Formula; Space group; System; Method; Force from third-order IFCs as % of that from second-order IFCs at classical thermal displacements; Percentage of the inverse lifetime of heat-carrying phonons due to four-phonon collisions; Percentage contribution of tunneling to thermal conductivity
CsFO7P2Si; P2_1, monoclinic; at 600 K; r2SCAN; 18; 23; 40
Mn2GeS4; Pnma; at 600 K; r2SCAN; 27; 15; 27
PdSe3Si; C2/m, monoclinic; at 300 K; r2SCAN+rVV10; 17; 14; 1
AsOYZn; P4/nmm, tetragonal; at 300 K; r2SCAN; 18; 8; 3